reaction (CH3)2NNH2* → N(CH3)2* + NH2* on Ru(0001) precovered with 1.3 hfac per nm², 1.59 nm² cell, hfac: hexafluoroacetylacetonate by harmonic transition-state theory on RPBE//rev-vdW-DF2 (remark: may be too fast, as any rise to the separated fragments isn't counted) => log10 of the forward rate constant in s⁻¹ (200 °C) 8.7, log10 of the forward rate constant in s⁻¹ (300 °C) 9.5, log10 of the forward rate constant in s⁻¹ (400 °C) 10.2
reaction HCOOH* → CHOH* + O* on Rh(111) precovered with 1.3 hfac per nm², 1.57 nm² cell, hfac: hexafluoroacetylacetonate by harmonic transition-state theory on rev-vdW-DF2 (remark: this method missed its lab check on clean surfaces' barriers; the barrier may be too high, as the path starts above the reactants' lowest state) => log10 of the forward rate constant in s⁻¹ (200 °C) 1.6, log10 of the forward rate constant in s⁻¹ (300 °C) 3.5, log10 of the forward rate constant in s⁻¹ (400 °C) 4.8, log10 of the backward rate constant in s⁻¹ (300 °C, per site at unit coverages) 5.5